Computed values

compound & case & functional & average Z*$_{Born}$(N) for directions perpendicular to c [e] & mean c-axis Born effective charge of N [e] \\
\hline
In-substituted wurtzite Al$_{0.83}$Sc$_{0.17}$N (16.7% cation-site substitution) & stress-free, one quasi-random Al32Sc8In8N48 cell & r2SCAN+rVV10 & -2.68 & -2.83 \\